{"formula": "amorphous phase of Ga2O3", "case": "reaction Ga-O + H2 → Ga-H + H-O of one molecule with one Ga-O bond, TS for attack on Ga at one typical site: 1.87 Å bond, Ga with 4 O neighbors, leaving O with 3 Ga neighbors, angles to the bond 111° and 121°", "xc": "r2SCAN+rVV10", "remark": "a learned potential made the glass; other bonds change too; reducing the cations instead may be far more favourable", "Bader charge of the attacked Ga [e]": 1.86, "Bader charge of the leaving O [e]": -1.23, "Bader charge of the molecule's attacking H [e]": -0.33, "Bader charge of the transferred H [e]": 0.32}